Compound	Case	Method	d_Al-C [Å]	Closest Al–Cu contact distance to the surface [Å]	Length of the longest bond from aluminum to surface copper [Å]	Height above the topmost non-hydrogen atom of the adsorbate-free surface [Å]
uncovered (111) face of copper	Al atom (bonded to C, and to 3 Cu of the surface) of intact adsorbed AlMe, adsorbed at a surface density of 1.14 × 10¹⁴ per cm²	r2SCAN+rVV10	1.94	2.40	2.42	1.9